{"compound": "Hf3MoN4", "space_group": "Pmm2", "method": "hybrid DFT (HSE06)", "calculated band gap Eg [eV]": 0.00}
{"compound": "CaO₆SeSn", "space_group": "P312", "method": "DFT (r2SCAN)", "CBM effective mass [m0]": 0.48}